[DD-PBE0 on HSE06 geometries] GaN (gallium mononitride), Mn-In pair (Mn(Ga)–In(Ga)), charge +2, spin 1, about C1 symmetry, nucleus: Ga with 4 N at 1.92 to 2.05 Å, 3.19 Å from the atom with the most spin: ⁶⁹Ga nuclear quadrupole coupling eQV_zz/h = 32.2 MHz, spin density integrated over the atom's Voronoi cell = 0.008 electrons